[r2SCAN+rVV10] α-cristobalite SiO2(101) in reconstructed form, with surface NH2, after adsorption of 2.5 HF per nm², 1.63 nm² cell (remark: the surface is metastable, as it has a lower form): q_H from Bader charge analysis, averaged over added H with 1 N in the first coordination shell = 0.37 e, mean H-N bond length for added H bonded to 1 N = 1.014 Å
[r2SCAN+rVV10] hydroxylated monoclinic ZrO2(001), with 7.5 bridging OH per nm², after adsorbing 3.7 HF per nm², 1.07 nm² cell: q_F from Bader charge analysis, averaged over added F with 1 Zr in the first coordination shell = -0.76 e, mean F-Zr bond length for added F bonded to 1 Zr = 1.999 Å
[r2SCAN+rVV10] (1-102)-oriented α-phase Al2O3 (initially adsorbate-free) with 2 F substituted per O removed, at 0.8 O removed per nm², 1.22 nm² cell: q_F from Bader charge analysis, averaged over added F with 3 Al in the first coordination shell = -0.92 e, mean F-Al bond length for added F bonded to 3 Al = 2.006 Å
[r2SCAN+rVV10] 4H-SiC(11-20) + 0.9 HCl/nm² (adsorbed on the bare surface), 1.07 nm² cell: q_Cl from Bader charge analysis, averaged over added Cl with 1 Si in the first coordination shell = -0.80 e, mean Cl-Si bond length for added Cl bonded to 1 Si = 2.065 Å
[r2SCAN+rVV10] bare SrO-terminated tetragonal SrTiO3(001) after adsorption of 5.0 HCl per nm², 1.21 nm² cell (remark: a rebuilt layer, which a real surface needn't reach): q_Cl from Bader charge analysis, averaged over added Cl with 3 Sr in the first coordination shell = -0.82 e, mean Cl-Sr bond length for added Cl bonded to 3 Sr = 2.905 Å
[r2SCAN+rVV10] initially clean α-MoO3(010) surface after adsorption of 10.8 HBr molecules per nm², 1.29 nm² cell (remark: a rebuilt layer, which a real surface needn't reach; the slab may be too thin): q_H from Bader charge analysis, averaged over added H with 1 O in the first coordination shell = 0.64 e, mean H-O bond length for added H bonded to 1 O = 1.007 Å
[r2SCAN+rVV10] Ru(10-10) + 4.4 Cl/nm² (adsorbed on the bare surface), 0.92 nm² cell (remark: its electronic state is in doubt; r2SCAN+rVV10's magnetism here may be an artefact): q_Cl from Bader charge analysis, averaged over added Cl with 2 Ru in the first coordination shell = -0.46 e, mean Cl-Ru bond length for added Cl bonded to 2 Ru = 2.383 Å
[r2SCAN+rVV10] Pd(111) + 11.4 Cl/nm² (adsorbed on the bare surface), 0.79 nm² cell (remark: a rebuilt layer, which a real surface needn't reach; its electronic state is in doubt; r2SCAN+rVV10's magnetism here may be an artefact): q_Cl from Bader charge analysis, averaged over added Cl with 2 Pd in the first coordination shell = -0.35 e, mean Cl-Pd bond length for added Cl bonded to 2 Pd = 2.349 Å